Ti at the Σ13 (320)[001] symmetric tilt grain boundary in fcc Cu (0.69 nm² per solute atom) was studied in GGA-PBEsol (remark: the same calculation in r2SCAN missed its lab check), where its segregation energy at the most stable site, relative to a substitutional site in bulk Cu (negative = favorable segregation) equals -0.57 eV.